bare monoclinic HfO2(-111), intact adsorbed W(CO)6, coverage 0.76 per nm²
functional: r2SCAN on r2SCAN+rVV10 geometries
vacuum level with the adsorbate relative to that of the adsorbate-free surface: 0.37 eV

bare Ge(100), with buckled dimers (p(2×2)), reacted Ta(NMe2)5 (split into C8H24N4Ta (on Ge) and C2H6N (on Ge)), coverage 0.78 per nm²
functional: r2SCAN on r2SCAN+rVV10 geometries
remark: other products may be lower
vacuum level with the adsorbate relative to that of the adsorbate-free surface: -1.37 eV